First-principles data

HSE03+SOC gives tetragonal Ba$_4$AgZn (#123) a volume per atom of 44.8 Å³/atom.